Compound; Symmetry; Functional; Remark; Highest zone-center phonon frequency [cm-1]
potassium germyl (KGeH3); P2_1/m, monoclinic; PBEsol; without LO-TO splitting; 1720
MgLaPd2Ge2; P-3m1, trigonal; PBEsol; without LO-TO splitting; 277